DFT results

1. MgHg3Te4 (space group P-43m, No. 215): AMSET without the carriers' screening of phonons (r2SCAN's bands fitted to HSE06's, with spin-orbit coupling) electron mobility at n = 10¹⁹ cm⁻³ and 900 K (AMSET) 150 cm²/Vs
2. Li2ZnSiTe4 (space group I-42m, No. 121): AMSET without the carriers' screening of phonons (r2SCAN's bands fitted to HSE06's, with spin-orbit coupling) electron mobility at n = 10¹⁹ cm⁻³ and 900 K (AMSET) 26 cm²/Vs
3. Cu2MgBr4 (space group I-42m): AMSET without the carriers' screening of phonons (r2SCAN's bands fitted to HSE06's, with spin-orbit coupling) electron mobility at n = 10¹⁹ cm⁻³ and 900 K (AMSET) 14 cm²/Vs